At the PBEsol level, AuIrO2 [P63/mmc] shows a bulk modulus of 198 GPa.
According to PET-MAD-S 1.6 (machine-learned potential), titanium molybdenum germanide (Ti2MoGe2) [C2/m, no. 12] (remark: doubtful: the cell is unstable against strain in DFT) has a bulk modulus of 132 GPa.